## Sn$_3$Te$_4$Tl$_2$ (C2/m), 119Sn Mössbauer spectrum
r2SCAN+rVV10 results
site-averaged isomer shift δ$_{IS}$ (CaSnO$_3$ or SnO$_2$ reference): 3.38 mm/s